Simulation summary

* KNi(N₂HS₂)(CN)₂ (P2₁/c, No. 14): r²SCAN+rVV10 electron mass (at 5° from the normal to the ab plane) 0.68 m_e, electron mass (at 5° from a) 8.1 m_e
* RbScO2 (P63/mmc): r2SCAN meta-GGA mean Bader charge (Rb) 0.80 e, mean Bader charge (Sc) 2.07 e, mean Bader charge (O) -1.44 e
* V₄Mo₂Ga₃C₃ (C2/c, No. 15): r2SCAN meta-GGA states at the Fermi level 0.53 per eV per atom
* MnCr₃O₈ (Cmc2₁, No. 36): r²SCAN+U hole mass (along b) 2.1 m_e, hole mass (along a) 4.2 m_e, hole mass (along c) 13 m_e
* Mg₂CdPuO₆ (R3, No. 146): r²SCAN+U field gradient Vzz (Cd) 4.31 ×10²¹ V/m², field gradient's asymmetry (Cd) 0.00
* C₃H₉N₃O₃ (P1̄, No. 2): r²SCAN+rVV10 shifted to the HSE06 gap refractive index at 589 nm (nearly perpendicular to the ab plane) 1.42, refractive index at 589 nm (at 40° from a) 1.62, refractive index at 589 nm (at 47° from b) 1.65
* Pd₆AlBi (P4/mmm, No. 123): r2SCAN meta-GGA states at the Fermi level 0.23 per eV per atom
* BaAu₂Zn₅ (Immm, No. 71): r2SCAN meta-GGA shear modulus 20.9 GPa, Young's modulus 56.7 GPa, Poisson ratio 0.36, density 8.89 g/cm³, hydrostatic bulk modulus 65.2 GPa, universal anisotropy index 0.37
* MoIn4 (Im-3m): r2SCAN meta-GGA interband ε2 (0.5 eV) 16, interband ε2 (0.75 eV) 13, interband ε2 (1 eV) 12, interband ε2 (1.25 eV) 11, interband ε2 (1.5 eV) 12, interband ε2 (2 eV) 18
* MoCo2Ru (P4/mmm): r2SCAN meta-GGA unscreened plasma energy of free electrons 5.72 eV, least unscreened plasma energy over polarisations 5.65 eV, lowest plasmon 9.61 eV, plasmonic quality −ε1/ε2 at 633 nm 0.08, sunlight absorbed by an opaque piece 31 %, daylight through a 10 nm film 8 %
* CaAl₄S₇ (Pmn2₁, No. 31): r2SCAN meta-GGA electron mass (along a) 0.40 m_e, electron mass (along c) 1.1 m_e, electron mass (along b) 2.1 m_e
* (H₃O)C₂O₂Cl₂F·5H₂O (P1̄, No. 2): r²SCAN+rVV10 electron density of states mass 6.3 m_e, effective density of conduction states at 300 K 3.9e+20 per cm³, distance to the next conduction band 0.15 eV, hole mass 18 m_e, hole density of states mass 14 m_e, effective density of valence states at 300 K 1.3e+21 per cm³
* BaCa₂Ga₄ (Immm, No. 71): r2SCAN meta-GGA calculated band gap 0.0 eV
* C₁₈H₁₄BrN (P1, No. 1): r²SCAN+rVV10 electron density of states mass 9.7 m_e, effective density of conduction states at 300 K 7.6e+20 per cm³, distance to the next conduction band 0.01 eV, hole mass 8.7 m_e, hole density of states mass 8.9 m_e, effective density of valence states at 300 K 6.6e+20 per cm³
* Mg₂PtO₄ (Imma, No. 74): r2SCAN meta-GGA mean Bader basin volume (Mg) 4.9 Å³, mean Bader basin volume (Pt) 12.6 Å³, mean Bader basin volume (O) 13.8 Å³
* FrTaSiS₅ (P1̄, No. 2): r²SCAN+rVV10 mean Bader basin volume (Fr) 40.4 Å³, mean Bader basin volume (Ta) 12.1 Å³, mean Bader basin volume (Si) 5.6 Å³, mean Bader basin volume (S) 30.1 Å³
* MgTiPd₂Cu₂Al₂ (P4̄m2, No. 115): r2SCAN meta-GGA formation energy -0.5 eV per atom
* LaMnO₃ (Pnma, No. 62): r²SCAN+U magnetic moment 0.8 μB per atom
* Heusler ScPd₂Pb: r2SCAN meta-GGA nearest neighbours (Pd–Pb) 2.87 Å, nearest neighbours (Sc–Pd) 2.87 Å
* CaTi₄(PO₄)₆ (R3̄, No. 148): r2SCAN meta-GGA electron mass (along c) 15 m_e
* V2Cu (P21/m): r2SCAN meta-GGA field gradient Vzz (Cu) 0.91 ×10²¹ V/m², field gradient's asymmetry (Cu) 0.45, quadrupole coupling size (Cu) 4.83 MHz, highest NQR line (Cu) 2.50 MHz
* NbV₂Sb (Ama2, No. 40): r2SCAN meta-GGA plasma frequency 1.63 eV, rms Fermi velocity 2.05 ×10⁵ m/s, resistivity times mean free path 41.0 ×10⁻¹⁶ Ω m², lowest plasma frequency 1.59 eV, highest plasma frequency 1.70 eV, resistivity times mean free path along best axis 38.3 ×10⁻¹⁶ Ω m²
* MgAl2O4 spinel (Fd-3m): r2SCAN meta-GGA field gradient's asymmetry (O) 0.00, quadrupole coupling size (O) 1.01 MHz, highest NQR line (O) 0.304 MHz
* AuSb (Cm, No. 8): r2SCAN meta-GGA interband ε2 (3 eV) 6.9, interband ε2 (5 eV) 3.2
* LaZrIr (P4/nmm, No. 129): r2SCAN meta-GGA interband ε2 (3 eV) 17, interband ε2 (5 eV) 11
* C₁₇H₁₀Br₂O₄S (P1̄, No. 2): r²SCAN+SOC valence spin splitting 0.00 meV, valence spin splitting coefficient α 0.00 eV Å, conduction spin splitting 0.00 meV, conduction spin splitting coefficient α 0.00 eV Å
* Sr2Zn3Al (Cm): r2SCAN meta-GGA mean Bader basin volume (Sr) 20.3 Å³, mean Bader basin volume (Zn) 26.4 Å³, mean Bader basin volume (Al) 24.7 Å³
* K3IrO5 (P3121): r2SCAN meta-GGA volume 17 Å³ per atom
* CsRb₂Au₃Sb₂ (R3̄m, No. 166): r²SCAN+rVV10 electron mass (in the ab plane) 0.24 m_e, electron mass (along c) 0.65 m_e
* Li₄ScOsO₆ (C2, No. 5): r2SCAN meta-GGA Neel temperature 14 K, mean field temperature 22 K, Curie Weiss temperature -43 K, magnon bandwidth 4.8 meV, fastest magnon speed 3.0 km/s, slowest magnon speed 1.3 km/s
* RhPt₈Ga₆ (R3̄, No. 148): r2SCAN meta-GGA width of hyperbolic range 0.00 eV, mean interband ε2 from 800 to 2500 nm 33
* K₂SrCd₂Se₄ (C2/m, No. 12): r²SCAN+rVV10 formation energy -1.3 eV per atom